Calculated properties

amorphous InGaZnO4 generated with a cooling rate of 3 K/ps, Ga atom (bonded to 4 O; 2.70 Å from the defect) at interstitial H (charge -1; as H on metal; nearest metals In at 1.7 Å, Zn at 2.5 Å, Ga at 2.7 Å, Ga at 2.7 Å and Ga at 3.6 Å) by DFT (r2SCAN) (remark: not checked against measurements; a learned potential made the glass; usually not the lowest form at this charge; includes a lasting rearrangement of the glass; without the cell's charged background, about 0.2 eV higher per unit of positive charge; with the core hole its sign may differ) -> initial-state contribution to the Ga 1s binding energy shift from the average over Ga atoms in the defect-free film -0.32 eV, Ga 1s binding energy shift in the initial-state approximation, relative to the same atom without the defect -0.07 eV
an N vacancy near the interface of Si3N4 on the polar faces of Al0.25Ga0.75N, 3.3 Å into the Al0.25Ga0.75N from interface 2, the N face, (000-1), of Al0.25Ga0.75N against Si3N4, at a site bonded to 1 Al + 3 Ga by DFT (r2SCAN) (remark: one site in one model; the same calculation in HSE06 missed its lab check) -> defect transition level (+1/-1) above EV of Al0.25Ga0.75N 2.35 eV
non-crystalline HfO2 with 6.7 surface OH groups per square nanometer, reaction O-H* + HfCp(NMe2)3 → O-Hf(C5H5)(NMe2)2* + HNMe2 (HfCp(NMe2)3 = (cyclopentadienyl)tris(dimethylamido)hafnium) at a full inhibitor layer of 3-hexyne (bound by hexyne + H* → C6H11*; 2.5 per nm²), less one molecule per cell,, supercell area of 1.19 nm² by ωB97M-V//r²SCAN+rVV10 (remark: not checked against measurements; one patch of a glass that a learned potential made) -> ΔE‡ relative to the separated reactants -0.46 eV, ΔE‡ (from the adsorbed state) 0.77 eV, transition-state destabilization by the inhibitor (positive if raised), inhibited minus uninhibited surface at their respective best sites 1.34 eV
cubic BAs (F-43m), V_{B} defect, total spin moment of 3 μB in the 0 charge state and 2 μB in the -1 charge state by HISS (remark: the spin is unsure; this method missed its lab check) -> (0/−) CTL above the VBM 0.97 eV, (0/−) CTL below the CBM 1.18 eV
HfZrO4 (Pc), (H_{i} + H_{i}) complex, ordered alloy, lowest-energy configuration for each charge state by hybrid DFT (HSE06) (remark: the pair may not be bound; not checked against measurements) -> lowest of the three principal elastic dipole components, charge +2, Fermi level pinned to the VBM (positive = lattice dilation) -0.4 eV, middle eigenvalue of the elastic dipole tensor, charge state +2, EF at the valence band maximum (positive for lattice expansion) 8.7 eV, largest principal elastic dipole component, q = +2, Fermi level referenced to and set at the VBM (positive sign for lattice dilation) 9.2 eV
t-Te, F_{i} defect by r²SCAN+rVV10 with HSE06 band edges (remark: an unsure finite-size correction; a lower state may be missing; spin-orbit coupling matters here, and is left out; this method missed its lab check) -> (+/−) CTL above the VBM 0.34 eV, (+/−) CTL below the CBM 0.27 eV
the reaction H2* + Cl* → HCl* + H* on Ir(111) by optB88-vdW//rev-vdW-DF2 (remark: the same calculation in rev-vdW-DF2 missed its lab check; only an estimate, as no saddle converged) -> E_act vs. separately adsorbed reactants 0.26 eV
pristine Ru(0001) slab, band of the symmetric Ru-O stretch of OH bonded to three Ru (mixed with the skeletal bend at Ru bonded to O and 9 Ru; one mode per cell) at the reacting site after the step H2O → OH* + H* (H2O dissociates at a bond to H), simulation cell of 1.0 nm² by r²SCAN+rVV10 (remark: the product may have lower forms) -> ⟨d⟩ of the stretching bonds 2.176 Å, k∥ (Cartesian, interatomic, along the bond) 3.9 eV/Å², contrib. of named motion to band 52 %